Simulation summary

Formula  Symmetry  Case  Functional  Result
NiCu2Al  Cm  neutral Al vacancy, 36-atom cell  r²SCAN  N(E) within ~0.4 eV of E_F 0.526 states/eV per atom
yttrium iridium cobalt silicide (Y2Ir4CoSi3)  P-4m2  palladium dopant on an iridium site (PdIr) (site 1 of 3), 1 of 16 replaced  HSE  N(E) within ~0.4 eV of E_F 0.386 states/eV per atom; spin polarisation in the vicinity of the Fermi level 0.21 %; cell spin magnetic moment 8.571 μB; highest spin magnetic moment among all atomic sites 2.228 μB
double perovskite La2ZnRhO6  -  -  GGA-PBEsol  N(E) within ~0.4 eV of E_F 0.530 states/eV per atom; spin polarisation in the vicinity of the Fermi level -33.16 %; highest spin magnetic moment among all atomic sites 0.482 μB
zirconium titanium carbide (Zr2TiC2)  C2/m  -  TASK  N(E) within ~0.4 eV of E_F 0.385 states/eV per atom
lanthanum yttrium rhodium germanide (LaYRh2Ge4)  C2/m  neutral rhodium-site vacancy (VRh), calculated in a cell of 32 atoms  r²SCAN+SOC  N(E) within ~0.4 eV of E_F 0.396 states/eV per atom
intermetallic ScNi2Al3  P63/mmc  neutral aluminum-site vacancy (VAl) (4-fold site), calculated in a cell of 48 atoms  AM05  N(E) within ~0.4 eV of E_F 0.429 states/eV per atom
intermetallic Cu7Ag  P-6m2  -  r²SCAN  N(E) within ~0.4 eV of E_F 0.323 states/eV per atom; mixing energy relative to Ag and Cu in the P63/mmc structure 62.59 meV atom⁻¹
titanium gallium carbide (Ti3GaC)  Cmmm  neutral gallium-site vacancy (VGa), calculated in a cell of 30 atoms  HSE  N(E) within ~0.4 eV of E_F 0.504 states/eV per atom